| Crystal | Symmetry | Theory | net magnetic moment μ [μB per atom] |
|---|---|---|---|
| Hf2NiPt | P21/m | r²SCAN | 0.0 |
| Ba2EuNiTa2O9 | P-3m1 | r2SCANh | 0.3 |